Simulation summary

1. Ba<sub>2</sub>Mg<sub>3</sub>GaGe<sub>4</sub> in P-4m2, No. 115: DFT-r2SCAN density of states at the Fermi level 0.20 per eV per atom
2. TaPd<sub>12</sub>Sn<sub>3</sub> in P4/mmm, No. 123: DFT-r2SCAN density of states at the Fermi level 0.16 per eV per atom